Computed values

formula	symmetry	functional	result
PtNiMnV	Pmmm	r²SCAN	average volume of vanadium atoms by Bader partitioning 10.0 Å³; average volume of manganese atoms by Bader partitioning 10.9 Å³; average volume of nickel atoms by Bader partitioning 12.3 Å³; average volume of platinum atoms by Bader partitioning 19.4 Å³
Am₄NpO₁₀	I4/mmm	r²SCAN	calculated band-gap energy 0.00 eV
Pd₃Cu₂O₈	C2/m	r²SCAN	effective hole mass along a direction tilted 3° from the normal to the a–b plane 1.9 m0; effective hole mass parallel to b 6.0 m0; hole effective mass m_h* at 3° from [100] 6.3 m0
Ca5Cu2Zn	I4/mcm	r²SCAN	D(E_F) 0.65 per eV per atom
RhPd2Ag	R-3m	r²SCAN	D(E_F) 0.98 per eV per atom
SrAg2NiF6	P21/c	r2SCAN+U	Ag 4d PDOS per atom integrated over occupied states 10; occupied Ag 4d band center relative to the valence band maximum -0.77 eV; Ni 3d PDOS per atom integrated over occupied states 8.1; occupied Ni 3d band center relative to the valence band maximum -2.16 eV; F 2p PDOS per atom integrated over occupied states 5.7; occupied F 2p band center relative to the valence band maximum -3.53 eV
TiP4	C2/c	r²SCAN	D(E_F) 0.36 per eV per atom
B2 ZnSc	Pm3̄m	r²SCAN	average net Bader charge per Sc atom 1.45 e; average net Bader charge per Zn atom -1.45 e